crystal & symmetry & system & theory & remark & result \\
\hline
reaction Ru(cymene)* → Ru(cyclo[C(C(CH3)2)CHCHC(CH3)CHCH])* + H* on Ru(10-11) & - & cymene: p-cymene & r2SCAN+rVV10//rev-vdW-DF2 & the same calculation in rev-vdW-DF2 missed its lab check & forward barrier E$_a$,fwd, referenced to the adsorbed reactant 0.75 eV \\
tetragonal La$_7$Ni$_{16}$ & I$\bar{4}$2m & DFT-r2SCAN optimised crystal structure & LAK & - & resistivity–mean free path product for transport along a, constant-λ approximation 34.0 ×10⁻¹⁶ Ω m²; ρλ along the c axis at constant λ 30.4 ×10⁻¹⁶ Ω m²; ρλ product (constant mean free path, from the direction-averaged conductivity) 32.7 ×10⁻¹⁶ Ω m² \\
amorphous In-Ga-Zn oxide (In:Ga:Zn = 2:3:1) & - & O atom (bonded to 1 In and 2 Ga at 1.83 to 2.15 Å), defect-free, quenched sample 1 & r²SCAN & such values missed their lab check; a learned potential made the glass & NQCC C_Q for ¹⁷O 5.38 MHz; EFG tensor asymmetry 0.52 \\
ZnTe & F-43m & Cd on Zn's site, neutral, 1e20 defects/cm³ & HSE06 (partly with r2SCAN force constants) + T-matrix and Boltzmann transport & the same calculation in r2SCAN missed its lab check; a lower structure may have been missed; this charge state may not be the stable one & phonon thermal conductivity at 300 K with the defect's mass mismatch but unchanged force constants 16.6 W/mK; lattice thermal conductivity at 300 K with defect scattering from force-constant changes only 16.7 W/mK \\
YAG (yttrium aluminium garnet) & - & yttrium-site lanthanum, atoms exchanged with reservoirs of the pure elements & rev-vdW-DF2 with HSE06 band edges & not checked against measurements & formation energy (E$_F$ = E$_g$/2) 0.96 eV; thermodynamically stable charge state at E$_F$ = E$_{VBM}$ + E$_g$/2 0.00 e \\
gaseous NS & - & name: nitrogen monosulfide & B2GP-PLYP-D3(BJ)//ωB97X-D3(BJ) & not checked against measurements & ionization energy without geometry relaxation 8.81 eV; adiabatic ionization potential 8.79 eV; vertical first electron affinity 1.02 eV \\
initially bare Ir(111), after adsorbing 15.7 Br per nm² & - & removal of one surface atom as IrBr3(g), 0.76 nm² cell & RPBE//r2SCAN+rVV10 & not checked against measurements; a rebuilt layer, which a real surface needn't reach; an upper bound & removal energy of the most easily removed site found, with surface species providing any ligands 1.12 eV \\
zinc-blende InP & F-43m & Ga on P's site, net spin 0 μB at charge +4 and 1 μB at charge +3, in a metastable form at charge +3 & r²SCAN & it has rearranged away from the named sites; one charge is never the lowest (negative U); such values missed their lab check & PL band width W(0 K) for electron capture by the +4 state 0.09 eV \\